According to BEEF-vdW, on RPBE's structures, the (113) surface of Ti3GeSi2 (Cmcm) (slab: large) has an adsorption energy of H by BEEF-vdW of -0.22 eV, an adsorption energy of N by BEEF-vdW of -1.12 eV and an adsorption energy of H less that of N by BEEF-vdW of 0.91 eV.
At the BEEF-vdW, on RPBE's structures level, a (0001) slab of hexagonal Ag48In15P (P-6m2) (slab: large) shows an adsorption energy of H by BEEF-vdW of 0.00 eV, an adsorption energy of Cl by BEEF-vdW of -0.82 eV and an adsorption energy of H less that of Cl by BEEF-vdW of 0.82 eV.
At the BEEF-vdW, on RPBE's structures level, a (001) slab of tetragonal Sc10Zr5Ru10Ag9Si (I4) shows an adsorption energy of H by BEEF-vdW of -0.09 eV, an adsorption energy of CO by BEEF-vdW of -1.51 eV and an adsorption energy of H less that of CO by BEEF-vdW of 1.42 eV.
At the BEEF-vdW, on RPBE's structures level, a (010) slab of orthorhombic Mg2Pd7CdB2 (Cmmm) (slab: large) shows an adsorption energy of H by BEEF-vdW of 0.10 eV, an adsorption energy of CO by BEEF-vdW of -1.06 eV and an adsorption energy of H less that of CO by BEEF-vdW of 1.17 eV.
According to BEEF-vdW, on RPBE's structures, a (001) slab of tetragonal Zr4Ru3Ag2 (I4/mmm) (slab: large) has an adsorption energy of H by BEEF-vdW of 0.09 eV, an adsorption energy of CO by BEEF-vdW of -0.21 eV and an adsorption energy of H less that of CO by BEEF-vdW of 0.30 eV.
At the BEEF-vdW, on RPBE's structures level, a (100) slab of orthorhombic ZrTa2C (Cmmm) shows an adsorption energy of H by BEEF-vdW of -1.08 eV.
According to BEEF-vdW, on RPBE's structures, the (0001) surface of Pt3Cu5 (P63/mmc) (slab: large) has an adsorption energy of H by BEEF-vdW of -0.28 eV, an adsorption energy of CO by BEEF-vdW of -1.29 eV and an adsorption energy of H less that of CO by BEEF-vdW of 1.01 eV.
At the BEEF-vdW, on RPBE's structures level, a (001) slab of orthorhombic TiAl2Si (Pmma) shows an adsorption energy of H by BEEF-vdW of -0.05 eV, an adsorption energy of N by BEEF-vdW of -1.48 eV and an adsorption energy of H less that of N by BEEF-vdW of 1.44 eV.
At the BEEF-vdW, on RPBE's structures level, a (100) slab of cubic PtSbTe (P213) (slab: large) shows an adsorption energy of H by BEEF-vdW of -0.06 eV, an adsorption energy of CO by BEEF-vdW of -0.41 eV and an adsorption energy of H less that of CO by BEEF-vdW of 0.35 eV.
According to BEEF-vdW, on RPBE's structures, a (110) slab of cubic Fe2AlGe (Fm-3m) has an adsorption energy of H by BEEF-vdW of -0.40 eV, an adsorption energy of N by BEEF-vdW of -0.86 eV and an adsorption energy of H less that of N by BEEF-vdW of 0.46 eV.
At the BEEF-vdW, on RPBE's structures level, a (101) slab of orthorhombic Rh2GeAs (Pmn21) (slab: large) shows an adsorption energy of H by BEEF-vdW of -0.08 eV, an adsorption energy of S by BEEF-vdW of -0.51 eV and an adsorption energy of H less that of S by BEEF-vdW of 0.43 eV.
According to BEEF-vdW, on RPBE's structures, the (120) surface of Ti2GeSi (Pmn21) (slab: large) has an adsorption energy of H by BEEF-vdW of -0.10 eV.
At the BEEF-vdW, on RPBE's structures level, a (114) slab of tetragonal MgPd2Al (I4/mmm) (slab: large) shows an adsorption energy of H by BEEF-vdW of -0.10 eV, an adsorption energy of CO by BEEF-vdW of -0.58 eV and an adsorption energy of H less that of CO by BEEF-vdW of 0.48 eV.
At the BEEF-vdW, on RPBE's structures level, a (001) slab of monoclinic CuZr8N8S5 (P2/m) (slab: large) shows an adsorption energy of H by BEEF-vdW of -0.20 eV, an adsorption energy of OH by BEEF-vdW of 0.75 eV and an adsorption energy of H less that of OH by BEEF-vdW of -0.95 eV.
At the BEEF-vdW, on RPBE's structures level, a (001) slab of monoclinic Zr28Ti8In8Pb5SnC20Bi6Te (Cm) shows an adsorption energy of H by BEEF-vdW of 0.30 eV, an adsorption energy of OH by BEEF-vdW of -0.29 eV and an adsorption energy of H less that of OH by BEEF-vdW of 0.59 eV.
According to BEEF-vdW, on RPBE's structures, a (111) slab of cubic Co7Al (Fm-3m) has an adsorption energy of H by BEEF-vdW of -0.45 eV, an adsorption energy of CO by BEEF-vdW of -1.57 eV and an adsorption energy of H less that of CO by BEEF-vdW of 1.12 eV.
According to BEEF-vdW, on RPBE's structures, a (100) slab of orthorhombic Hf2S3 (Fddd) (slab: large) has an adsorption energy of H by BEEF-vdW of 0.06 eV.
At the BEEF-vdW, on RPBE's structures level, the (001) surface of Cu6Au3Si (C2/m) (slab: large) shows an adsorption energy of H by BEEF-vdW of 0.25 eV, an adsorption energy of O by BEEF-vdW of 1.75 eV and an adsorption energy of H less that of O by BEEF-vdW of -1.50 eV.
According to BEEF-vdW, on RPBE's structures, a (110) slab of orthorhombic Pd2B (Pnnm) (slab: large) has an adsorption energy of H by BEEF-vdW of -0.06 eV, an adsorption energy of S by BEEF-vdW of -1.00 eV and an adsorption energy of H less that of S by BEEF-vdW of 0.93 eV.
At the BEEF-vdW, on RPBE's structures level, a (111) slab of cubic Pd6In2B (Fm-3m) (slab: large) shows an adsorption energy of H by BEEF-vdW of -0.38 eV, an adsorption energy of S by BEEF-vdW of -0.98 eV and an adsorption energy of H less that of S by BEEF-vdW of 0.60 eV.
According to BEEF-vdW, on RPBE's structures, a (210) slab of orthorhombic TiCuSi (Pnma) (slab: large) has an adsorption energy of H by BEEF-vdW of -0.33 eV.
At the BEEF-vdW, on RPBE's structures level, a (112) slab of tetragonal Zr2Ge (I4/mcm) shows an adsorption energy of H by BEEF-vdW of -0.97 eV.
According to BEEF-vdW, on RPBE's structures, the (10-10) surface of Ni3Sn (P63/mmc) (slab: large) has an adsorption energy of H by BEEF-vdW of -0.35 eV, an adsorption energy of S by BEEF-vdW of -1.54 eV and an adsorption energy of H less that of S by BEEF-vdW of 1.19 eV.
At the BEEF-vdW, on RPBE's structures level, a (111) slab of face-centered cubic Ni shows an adsorption energy of H by BEEF-vdW of -0.31 eV, an adsorption energy of S by BEEF-vdW of -1.82 eV and an adsorption energy of H less that of S by BEEF-vdW of 1.51 eV.